Zn-substituted γ-InSe (R3m, 2% Zn on the In site, 3.4×10²⁰ cm⁻³) (bulk, supercell with neutral dopants, site next to 3 Se and 1 In in the lower (−z) half-layer, fixed undoped r2SCAN+rVV10 lattice, Wyckoff site symmetry 3m, spin-orbit coupling omitted) was studied in r2SCAN on r2SCAN+rVV10 geometries (remark: not checked against measurements; another form is close in energy, and other methods may prefer it), where its EV − EF (undoped host with the same number of holes in jellium) equals 0.239 eV. Cd-site-doped CdTe (F-43m) with 4.5×10²⁰ Cu atoms per cm³ (3.12% of that sublattice) (neutral dopants in a periodic supercell, lattice constants fixed at the undoped r2SCAN+rVV10 values, without SOC) was studied in r²SCAN (remark: not checked against measurements), where its depth of EF below the valence-band edge for rigid undoped-host bands with the same hole count equals 0.126 eV and its density of states at EF with the host bands unperturbed and EF shifted to give the same hole concentration equals 5.4e+21 per eV per cm³. InSb (F-43m) with Hg on 3.12% of the In sites (4.5×10²⁰ cm⁻³) (periodic array of neutral dopants, at the undoped r2SCAN+rVV10 lattice, no spin-orbit coupling) was studied in r²SCAN (remark: not checked against measurements), where its energy difference between the valence band edge and the Fermi level (Ev − EF) equals 0.194 eV and its conduction band edge energy measured from the Fermi level equals 0.249 eV. Within LAK on r2SCAN geometries, AlAs (F-43m) with a substitutional beryllium concentration of 1.4×10²¹ cm⁻³ (6.25% of the aluminum sublattice) (neutral dopants on a regular lattice, r2SCAN cell of the dopant-free crystal, SOC off) (remark: not checked against measurements) is found to have a depth of EF below the valence-band edge for rigid undoped-host bands with the same hole count of 0.231 eV and a density of states at EF with the host bands unperturbed and EF shifted to give the same hole concentration of 8.9e+21 per eV per cm³. cadmium-doped γ-InSe, R3m, with Cd substituting for 6.25% of the In atoms (1.1×10²¹ /cm³) (bulk, supercell with neutral dopants, site next to 3 Se and 1 In in the lower (−z) half-layer, fixed undoped r2SCAN+rVV10 lattice, Wyckoff site symmetry 3m, spin-orbit coupling omitted) was studied in r2SCAN on r2SCAN+rVV10 geometries (remark: not checked against measurements; another form is close in energy, and other methods may prefer it), where its depth of EF below the valence-band edge for rigid undoped-host bands with the same hole count equals 0.465 eV and its density of states at EF with the host bands unperturbed and EF shifted to give the same hole concentration equals 4.1e+21 per eV per cm³. Within r²SCAN, InAlP2 (P-4m2) with Zn on 3.12% of the In sites (3.4×10²⁰ cm⁻³) (ordered alloy, periodic array of neutral dopants, at the undoped r2SCAN lattice, no spin-orbit coupling) (remark: not checked against measurements) is found to have an energy difference between the valence band edge and the Fermi level (Ev − EF) of 0.142 eV and a conduction band edge energy measured from the Fermi level of 2.048 eV. Within TASK on r2SCAN geometries, Te-site-doped ZnTe (F-43m) with 5.6×10²⁰ P atoms per cm³ (3.12% of that sublattice) (neutral dopants in a periodic supercell, lattice constants fixed at the undoped r2SCAN+rVV10 values, without SOC) (remark: not checked against measurements) is found to have an energy difference between the valence band edge and the Fermi level (Ev − EF) of 0.159 eV and a conduction band edge energy measured from the Fermi level of 2.754 eV. B-site-doped BP (F-43m) with 6.7×10²⁰ Be atoms per cm³ (1.56% of that sublattice) (neutral dopants on a regular lattice, r2SCAN cell of the dopant-free crystal, SOC off) was studied in HSE06 on r2SCAN geometries (remark: not checked against measurements), where its depth of EF below the valence-band edge for rigid undoped-host bands with the same hole count equals 0.228 eV and its density of states at EF with the host bands unperturbed and EF shifted to give the same hole concentration equals 4.5e+21 per eV per cm³. Within TASK on r2SCAN geometries, Ge-site-doped SiGe (F-43m) with 7.3×10²⁰ Be atoms per cm³ (3.12% of that sublattice) (non-SOC calculation, ordered alloy host at its undoped r2SCAN lattice constants, periodic neutral impurity array) (remark: not checked against measurements) is found to have a depth of EF below the valence-band edge for rigid undoped-host bands with the same hole count of 0.501 eV and a density of states at EF with the host bands unperturbed and EF shifted to give the same hole concentration of 5e+21 per eV per cm³. Within HSE06 on r2SCAN geometries, InAlP2 (P-4m2) with Zn on 12.5% of the In sites (1.4×10²¹ cm⁻³) (ordered alloy, periodic array of neutral dopants, at the undoped r2SCAN lattice, no spin-orbit coupling) (remark: not checked against measurements) is found to have a depth of EF below the valence-band edge for rigid undoped-host bands with the same hole count of 0.306 eV and a density of states at EF with the host bands unperturbed and EF shifted to give the same hole concentration of 9e+21 per eV per cm³. BAs (F-43m) with Si on 1.56% of the As sites (5.7×10²⁰ cm⁻³) (periodic array of neutral dopants, at the undoped r2SCAN lattice, no spin-orbit coupling) was studied in TASK on r2SCAN geometries (remark: not checked against measurements), where its energy difference between the valence band edge and the Fermi level (Ev − EF) equals 0.278 eV and its conduction band edge energy measured from the Fermi level equals 1.811 eV. Se-site-doped ZnSe (F-43m) with 6.9×10²⁰ N atoms per cm³ (3.12% of that sublattice) (neutral dopants on a regular lattice, r2SCAN cell of the dopant-free crystal, SOC off) was studied in HSE06 on r2SCAN geometries (remark: not checked against measurements), where its energy difference between the valence band edge and the Fermi level (Ev − EF) equals 0.139 eV and its conduction band edge energy measured from the Fermi level equals 2.366 eV. Within TASK on r2SCAN geometries, GaAs (F-43m) with a substitutional mercury concentration of 1.4×10²¹ cm⁻³ (6.25% of the gallium sublattice) (neutral dopants on a regular lattice, r2SCAN cell of the dopant-free crystal, SOC off) (remark: not checked against measurements) is found to have an EV − EF (undoped host with the same number of holes in jellium) of 0.362 eV. SiGe (F-43m) with a substitutional vanadium concentration of 1.5×10²¹ cm⁻³ (6.25% of the silicon sublattice) (non-SOC calculation, ordered alloy host at its undoped r2SCAN lattice constants, periodic neutral impurity array) was studied in LAK on r2SCAN geometries (remark: not checked against measurements), where its depth of EF below the valence-band edge for rigid undoped-host bands with the same hole count equals 0.442 eV and its density of states at EF with the host bands unperturbed and EF shifted to give the same hole concentration equals 5.6e+21 per eV per cm³. diamond (Fd-3m) with B on 0.781% of the C sites (1.4×10²¹ cm⁻³) (periodic array of neutral dopants, at the undoped r2SCAN lattice, no spin-orbit coupling) was studied in HSE06 on r2SCAN geometries (remark: not checked against measurements), where its energy difference between the valence band edge and the Fermi level (Ev − EF) equals 0.340 eV and its conduction band edge energy measured from the Fermi level equals 5.473 eV. Ge:Mg (Fd-3m, [Mg] = 6.8×10²⁰ cm⁻³, 1.56% of Ge sites) (neutral dopants in a periodic supercell, undoped r2SCAN lattice parameters, without SOC, CBM taken at L) was studied in TASK on r2SCAN geometries (remark: not checked against measurements; the band is ill-defined at some k-points; the Fermi level is uncertain), where its energy difference between the valence band edge and the Fermi level (Ev − EF) equals 0.439 eV and its conduction band edge energy measured from the Fermi level equals 1.089 eV. Within TASK on r2SCAN geometries, GaSb (F-43m) with Cd on 1.56% of the Ga sites (2.7×10²⁰ cm⁻³) (periodic array of neutral dopants, at the undoped r2SCAN+rVV10 lattice, no spin-orbit coupling) (remark: not checked against measurements) is found to have an EV − EF (undoped host with the same number of holes in jellium) of 0.175 eV. Ga-site-doped GaP (F-43m) with 7.7×10²⁰ Cd atoms per cm³ (3.12% of that sublattice) (neutral dopants on a regular lattice, r2SCAN cell of the dopant-free crystal, SOC off) was studied in r²SCAN (remark: not checked against measurements), where its depth of EF below the valence-band edge for rigid undoped-host bands with the same hole count equals 0.216 eV and its density of states at EF with the host bands unperturbed and EF shifted to give the same hole concentration equals 5.5e+21 per eV per cm³. P-site-doped BP (F-43m) with 6.7×10²⁰ C atoms per cm³ (1.56% of that sublattice) (neutral dopants on a regular lattice, r2SCAN cell of the dopant-free crystal, SOC off) was studied in HSE06 on r2SCAN geometries (remark: not checked against measurements), where its depth of EF below the valence-band edge for rigid undoped-host bands with the same hole count equals 0.228 eV and its density of states at EF with the host bands unperturbed and EF shifted to give the same hole concentration equals 4.5e+21 per eV per cm³. Ga-site-doped GaSb (F-43m) with 5.5×10²⁰ Zn atoms per cm³ (3.12% of that sublattice) (neutral dopants in a periodic supercell, lattice constants fixed at the undoped r2SCAN+rVV10 values, without SOC) was studied in LAK on r2SCAN geometries (remark: not checked against measurements), where its depth of EF below the valence-band edge for rigid undoped-host bands with the same hole count equals 0.255 eV and its density of states at EF with the host bands unperturbed and EF shifted to give the same hole concentration equals 3.4e+21 per eV per cm³. Within LAK on r2SCAN geometries, heavily Mg-doped InAlP2 (P-4m2) with 6.25% substitution on the Al sublattice (6.8×10²⁰ cm⁻³) (non-SOC calculation, ordered alloy host at its undoped r2SCAN lattice constants, periodic neutral impurity array) (remark: not checked against measurements) is found to have an energy difference between the valence band edge and the Fermi level (Ev − EF) of 0.184 eV and a conduction band edge energy measured from the Fermi level of 2.510 eV. Within r²SCAN, In-site-doped InSb (F-43m) with 2.3×10²⁰ Cd atoms per cm³ (1.56% of that sublattice) (neutral dopants in a periodic supercell, lattice constants fixed at the undoped r2SCAN+rVV10 values, without SOC) (remark: not checked against measurements) is found to have an energy difference between the valence band edge and the Fermi level (Ev − EF) of 0.126 eV and a conduction band edge energy measured from the Fermi level of 0.228 eV. heavily Be-doped Si3Ge (P-4m2) with 6.25% substitution on the Ge sublattice (7.5×10²⁰ cm⁻³) (non-SOC calculation, ordered alloy host at its undoped r2SCAN lattice constants, periodic neutral impurity array) was studied in HSE06 on r2SCAN geometries (remark: not checked against measurements), where its depth of EF below the valence-band edge for rigid undoped-host bands with the same hole count equals 0.423 eV and its density of states at EF with the host bands unperturbed and EF shifted to give the same hole concentration equals 5.9e+21 per eV per cm³. GaAlAs2 (P-4m2) with Zn on 6.25% of the Ga sites (6.8×10²⁰ cm⁻³) (ordered alloy, periodic array of neutral dopants, at the undoped r2SCAN lattice, no spin-orbit coupling) was studied in TASK on r2SCAN geometries (remark: not checked against measurements), where its energy difference between the valence band edge and the Fermi level (Ev − EF) equals 0.185 eV and its conduction band edge energy measured from the Fermi level equals 2.165 eV.